P6_3/mmc Ti2AlN(0001)/Fm-3m HfO2(111) junction by r2SCAN+rVV10 (remark: this method failed a lab check: work of separation) -> ideal work of separation (W_sep) 2.05 J/m2
single-layer GaSe/ZrN(100) by r2SCAN+rVV10 with HSE06 band edges (remark: the sheet didn't stay whole; this method failed a lab check: a barrier's change between two contacts, against spectra) -> electron Schottky barrier 0.480 eV, hole Schottky barrier 2.51 eV
P-43m Cu3TaSe4(110)/Pca2_1 Bi2MoO6(100) junction by r2SCAN+rVV10 -> ideal work of separation (W_sep) 0.776 J/m2, shortest film–substrate distance 1.92 Å, dipole-induced potential shift at the interface -0.0154 eV
Ta3Ba/a-HfO2 gate stack by r2SCAN (remark: a learned potential made the glass) -> vacuum work function of the electrode cleaved from the insulator 2.49 eV, unrelaxed W_sep 2.32 J/m2
orthorhombic In3CdZr2 (space group Cmmm) by r2SCAN -> density 8.10 g/cm³, energy above the lowest-energy combination of other phases -9 meV per atom, atomisation energy per atom 3.66 eV atom⁻¹, D(EF) 0.39 per eV per atom
I-42d CuInS2(110) with an Ibam SiS2(010) overlayer by r2SCAN+rVV10 with HSE06 band edges -> valence-band offset (film minus the substrate) -1.31 eV, conduction-band offset (film minus the substrate) 1.37 eV
P6_3/mmc Zr(10-10)/Pnma LaBO3(101) interface by r2SCAN+rVV10 with HSE06 band edges (remark: this method failed a lab check: a barrier's change between two metals on one substrate) -> electron Schottky barrier 1.75 eV, hole Schottky barrier 4.99 eV
P63/mmc Cd(0001) on P21/m HfSe3(001) by r2SCAN+rVV10 -> shortest film–substrate distance 2.86 Å, dipole-induced potential shift at the interface -1.39 eV
Pm-3m BaSnO3(100) with a Fm-3m RbF(100) overlayer by r2SCAN+rVV10 with HSE06 band edges -> valence-band offset (film minus the substrate) -2.70 eV, conduction-band offset (film minus the substrate) 2.46 eV
Pmmn RuB2(001)/Fm-3m TiN(100) junction by r2SCAN+rVV10 -> ideal work of separation (W_sep) 3.05 J/m2, shortest film–substrate distance 2.13 Å, work function difference (film minus the substrate) 0.661 eV
R-3m Bi2Te3(0001)/R-3m Sb2Te3(0001) junction by r2SCAN+rVV10 -> ideal work of separation (W_sep) 0.322 J/m2, shortest film–substrate distance 3.94 Å, dipole-induced potential shift at the interface -0.00526 eV
Fd-3m LuIr2(111)/P6/mmm HfB2(0001) junction, fit 3 by r2SCAN+rVV10 -> ideal work of separation (W_sep) 6.26 J/m2, shortest film–substrate distance 2.32 Å, work function difference (film minus the substrate) -2.24 eV